When the elementary step Al(CH3)3* → Al(CH3)2* + CH3* on Ru(0001) at an F precoverage of 11.8 nm⁻² (1.02 nm² cell) is calculated with harmonic transition-state theory on RPBE//rev-vdW-DF2 (remark: it may split as it lands; no saddle, as the path falls straight to the products; may be too fast, as any rise to the separated fragments isn't counted; the reactant is unbound in this method, so this means little), the log10 k_fwd (s⁻¹) at 200 °C is 13.0, the log10 k_fwd (s⁻¹) at 300 °C is 13.1 and the log10 k_fwd (s⁻¹) at 400 °C is 13.1.